Computed values

## gas-phase ion-pair formation e⁻ + Co(NH2)(iPr-amd) → Co(iPr-amd)⁺ + NH2⁻ + e⁻, iPr-amd: N,N'-diisopropylacetamidinato
PBE0-D3(BJ)//ωB97X-D3(BJ) results
remark: not checked against measurements
minimum energy thermochemically required for the reaction at 0 K: 8.81 eV

## alpha-quartz GeO₂ [P3₁21, trigonal], Y on the Ge site (Y_Ge), charge +1, spin 1, about C1 symmetry, nucleus: O with 1 Ge at 1.71 Å and 1 Y at 2.07 Å, 2.78 Å from the atom with the most spin
hybrid DFT (HSE06) results
remark: a lower, rearranged state exists; the ground state is unsure
¹⁷O HFC principal value Aii (lowest in magnitude): -6.09 MHz
¹⁷O A-tensor eigenvalue of intermediate magnitude: -6.41 MHz
principal component of A(¹⁷O) with the largest absolute value: -15.6 MHz
core-polarisation term of the isotropic ¹⁷O HFCC: 2.40 MHz

## amorphous Si₂N₂O terminated with 1.7 NH₂, 3.4 OH and 3.4 NH per nm², Hf atom (bonded to 4 Cl, and to 2 N of the surface) of intact adsorbed HfCl4, coverage 0.85 per nm²
r2SCAN+rVV10 results
remark: one small patch, and a learned potential made the glass; the surface is metastable, as it has a lower form
smallest bonded Hf–Cl distance: 2.34 angstrom
Hf-Cl bond length (max): 2.43 angstrom
d_min(Hf_ads–N_surf): 2.38 angstrom
longest Hf–N bond length to the surface: 2.46 angstrom
height along the surface normal, measured from the adsorbate-free slab's topmost heavy atom: 1.3 angstrom

## transition state of the gas-phase protolysis PtH(CH3)(cod) + H2 → PtH2(cod) + CH4, singlet path, step 1 of 2; cod: 1,5-cyclooctadiene
ωB97X-D3(BJ) results
length of the Pt–C bond that is cleaved in the reaction: 2.17 angstrom
MBO(Pt–C) for the bond broken during the reaction: 0.80
length of the H-H bond cleaved in the reaction: 1.08 angstrom
Mayer BO for the H-H bond that undergoes cleavage: 0.41
distance between the Pt and H atoms that become bonded in the reaction: 1.67 angstrom
Mayer bond order of the Pt–H bond formed in the reaction: 0.50

## surface reaction (CH₃)₂NNH₂* → CH₃N(CH₂)NH₂* + H* over Rh(111) at a Me-amd coverage of 2.5 per nm², 1.57 nm² cell, Me-amd: N,N'-dimethylacetamidinate
harmonic transition-state theory on r2SCAN+rVV10//rev-vdW-DF2 results
remark: the same calculation in rev-vdW-DF2 missed its lab check on clean surfaces' barriers; any barrier to entering the layer is left out; the slab's lower magnetic state isn't used; may be too fast, as any rise to the separated fragments isn't counted
log10 γ (reaction probability per gas-phase collision with the surface, no blocking by the layer, 300 °C): 0.0

## amorphous InGaZnO₄, O atom (bonded to 1 Ga and 2 Zn; 3.73 Å from the defect) at an O vacancy with one H 2.3 Å away (charge -1; as H on metal; the missing O was bonded to 3 In and 1 Ga; the metals nearest to the vacant site are In at 1.9 Å, In at 1.9 Å, Ga at 2.1 Å, In at 2.6 Å and Ga at 3.6 Å)
LAK on r2SCAN geometries results
remark: such values missed their lab check; a learned potential made the glass; it may ionize in a larger cell; metals trap two of the electrons, and in HSE06 such forms are almost never as stable as charge +1
¹⁷O QCC (C_Q): 2.69 MHz

## HfZrO4 [Pc], Mg on Hf's site next to Ta on Hf's site, polar orthorhombic phase, Hf and Zr in alternate (001) planes, charge 0, spin 1/2, about C1 symmetry, nucleus: Mg with 6 O at 2.08 to 2.29 Å, part of the defect, 2.1 Å from the atom with the most spin
hybrid DFT (HSE06) results
remark: the isotropic part lacks core polarization
principal value of A(²⁵Mg) with the lowest magnitude: 2.25 MHz
²⁵Mg HFC principal component Aii (middle in magnitude): 2.99 MHz
largest-magnitude ²⁵Mg A-tensor eigenvalue: 3.03 MHz

## reactant complex (RC) for the ligand-exchange reaction ScHCl₂ + BH₃ → ScH₂Cl + BH₂Cl in the gas phase, singlet
ωB97X-D3(BJ) results
length of the Sc–Cl bond that is cleaved in the reaction: 2.27 angstrom
MBO(Sc–Cl) for the bond broken during the reaction: 1.11
length of the B–H bond that is cleaved in the reaction: 1.25 angstrom
MBO(B–H) for the bond broken during the reaction: 0.71
distance between the Sc and H atoms that become bonded in the reaction: 2.08 angstrom
Mayer bond order of the Sc–H bond formed in the reaction: 0.26